Compound; Space group; Case; Functional; Work function φ [eV]
hexagonal ZrAgAl(10-10) slab; P-62m; film 11.7 angstroms in thickness; DFT-HSE06; 3.63
tetragonal MgGa2Al2(100) slab; I4/mmm; film 10.3 angstroms in thickness; DFT-r2SCAN; 4.37
monoclinic La4Bi2AsN2(010) slab; C2/m; film 4.2 angstroms in thickness; DFT-HSE06; 2.63
tetragonal Ca2Mg5Y(100) slab; I4/mmm; film 13.3 angstroms in thickness; r²SCAN+D3(BJ)-ATM; 3.34